## AgNi4Sn (space group F-43m, cubic)
PBEsol results
ρ: 9.859 g/cm^3
mean nearest-neighbour (NN) spacing: 2.531 Å
a-axis length: 6.774 Å
mean Ni-site bond distance (CN = 6): 2.395 Å

## Ba4Hf3PbO12 (space group P4/mmm, tetragonal)
r2SCAN results
ρ: 8.300 g/cm^3
mean nearest-neighbour (NN) spacing: 2.264 Å
a-axis length: 4.203 Å
cell length c: 16.81 Å
mean Pb-site bond distance (CN = 4): 2.102 Å

## Cu3Ni (space group P6_3/mmc, hexagonal)
r2SCAN results
ρ: 9.286 g/cm^3
mean nearest-neighbour (NN) spacing: 2.496 Å
a-axis length: 5.012 Å
cell length c: 4.099 Å
mean Ni-site bond distance (CN = 12): 2.505 Å

## Ti2WAl3 (space group Cmmm, orthorhombic)
r2SCAN results
ρ: 6.389 g/cm^3
mean nearest-neighbour (NN) spacing: 2.707 Å
a-axis length: 4.046 Å
cell length b: 11.06 Å
cell length c: 4.186 Å
mean W-site bond distance (CN = 12): 2.793 Å

## PtNiO4 (space group P2/m, monoclinic)
r²SCAN+D3(BJ) results
ρ: 8.203 g/cm^3
mean nearest-neighbour (NN) spacing: 1.903 Å
a-axis length: 4.260 Å
cell length b: 2.954 Å
cell length c: 5.113 Å
β (conventional cell): 90.52 degrees

## ScZrAg4Ga2 (space group P-6m2, hexagonal)
r2SCAN results
ρ: 7.825 g/cm^3
mean nearest-neighbour (NN) spacing: 2.707 Å
a-axis length: 4.492 Å
cell length c: 8.586 Å
mean Ag-site bond distance (CN = 11): 2.890 Å

## HfSnS2Se2 (space group Imm2, orthorhombic)
r2SCAN results
ρ: 5.686 g/cm^3
mean nearest-neighbour (NN) spacing: 2.594 Å
a-axis length: 7.459 Å
cell length b: 7.543 Å
cell length c: 10.78 Å
mean Hf-site bond distance (CN = 6): 2.626 Å

## PtSn2 (space group I4/mcm)
r2SCAN results
ρ: 11.34 g/cm^3
mean nearest-neighbour (NN) spacing: 2.880 Å
a-axis length: 6.619 Å
cell length c: 5.784 Å
mean Pt-site bond distance (CN = 10): 2.882 Å

## W4V2CN5 (space group P3m1, trigonal)
r2SCAN results
ρ: 13.18 g/cm^3
mean nearest-neighbour (NN) spacing: 2.130 Å
a-axis length: 2.869 Å
cell length c: 16.24 Å
mean W-site bond distance (CN = 6): 2.150 Å

## Ga4B2PSb5 (space group P3m1, trigonal)
r2SCAN results
ρ: 5.493 g/cm^3
mean nearest-neighbour (NN) spacing: 2.410 Å
a-axis length: 4.050 Å
cell length c: 20.02 Å
mean B-site bond distance (CN = 4): 2.398 Å

## SO2 (space group Pmc2_1, orthorhombic)
r²SCAN+D3(BJ) results
ρ: 2.636 g/cm^3
mean nearest-neighbour (NN) spacing: 1.518 Å
a-axis length: 4.803 Å
cell length b: 4.548 Å
mean S-site bond distance (CN = 3): 1.594 Å
experimental value: SO2 (phase not stated): density = 1.928 g/cm³ (82 K)

## Ag3VSe4 (space group P-43m)
r2SCAN results
ρ: 4.901 g/cm^3
mean nearest-neighbour (NN) spacing: 2.457 Å
a-axis length: 6.162 Å
mean V-site bond distance (CN = 4): 2.380 Å

## Ru3Al2Sn (space group P-3m1)
r2SCAN results
ρ: 9.192 g/cm^3
mean nearest-neighbour (NN) spacing: 2.588 Å
a-axis length: 4.321 Å
cell length c: 5.317 Å
average Ru-site bond length (first coordination sphere): 2.790 Å

## BaSrBi2O2S3 (space group Cm, monoclinic)
HSE06 results
ρ: 5.936 g/cm^3
mean nearest-neighbour (NN) spacing: 2.411 Å
a-axis length: 13.43 Å
cell length b: 4.029 Å
cell length c: 9.738 Å
β (conventional cell): 125.0 degrees

## PtAlO2 (space group R-3m, rhombohedral)
r2SCAN results
ρ: 10.17 g/cm^3
mean nearest-neighbour (NN) spacing: 1.930 Å
a-axis length: 2.825 Å
cell length c: 18.01 Å
mean Pt-site bond distance (CN = 2): 2.042 Å

## LaAgN (space group P4/nmm, tetragonal)
r2SCAN results
ρ: 7.737 g/cm^3
mean nearest-neighbour (NN) spacing: 2.418 Å
a-axis length: 3.664 Å
cell length c: 8.340 Å
average Ag-site bond length (first coordination sphere): 2.428 Å

## WCoIrRh (space group I-4m2)
r2SCAN results
ρ: 16.34 g/cm^3
mean nearest-neighbour (NN) spacing: 2.672 Å
a-axis length: 3.831 Å
cell length c: 7.451 Å
mean Co-site bond distance (CN = 12): 2.684 Å

## Rb2NaInCl6 (space group Fm-3m, cubic)
HSE06 results
ρ: 2.976 g/cm^3
mean nearest-neighbour (NN) spacing: 2.779 Å
a-axis length: 10.52 Å
mean In-site bond distance (CN = 6): 2.516 Å

## Ag2PdS2 (space group Cmc21)
r2SCAN results
ρ: 6.842 g/cm^3
mean nearest-neighbour (NN) spacing: 2.432 Å
a-axis length: 3.439 Å
cell length b: 9.258 Å
cell length c: 11.78 Å
average Ag-site bond length (first coordination sphere): 2.915 Å

## MoRu3 (space group Pm-3m)
r2SCAN results
ρ: 11.83 g/cm^3
mean nearest-neighbour (NN) spacing: 2.706 Å
mean nearest-neighbour (NN) distance of molybdenum for a coordination number of 12: 2.706 Å

## Ag2PbSe2O8 (space group R-3m, rhombohedral)
r2SCAN results
ρ: 6.523 g/cm^3
mean nearest-neighbour (NN) spacing: 1.859 Å
a-axis length: 5.579 Å
cell length c: 20.08 Å
mean Ag-site bond distance (CN = 10): 2.760 Å

## Ga4AlSb5 (space group R3m, rhombohedral)
r2SCAN results
ρ: 5.244 g/cm^3
mean nearest-neighbour (NN) spacing: 2.657 Å
a-axis length: 4.344 Å
cell length c: 53.16 Å
mean Sb-site bond distance (CN = 4): 2.660 Å